Computed values

Calculations on GdCo2Ni4Si4 (space group Amm2) with r2SCAN yield a highest magnetic moment on any atom of 6.99 μ_B, a magnetization of 0.69 T, an absolute value of the spin polarization at EF of 19 % and an energy change from FM to the most stable non-FM ordering of 2 meV per magnetic atom.